Calculated properties

With r2SCAN0, we obtain for LiSrCl$_3$ (Cmcm) a theoretical E$_g$ of 7.57 eV. With DFT (r2SCAN), we obtain for Mg$_2$NiRh$_5$B$_2$ (P4/mbm) a theoretical E$_g$ of 0.00 eV. Calculations on SiTe$_2$ (P$\bar{3}$m1) with hybrid DFT (HSE06) yield a theoretical E$_g$ of 0.00 eV. Calculations on CsK$_4$BaMg$_8$Ga$_8$(NO)F$_{48}$·2H$_2$O (P1) with hybrid DFT (HSE06) yield a theoretical E$_g$ of 2.72 eV.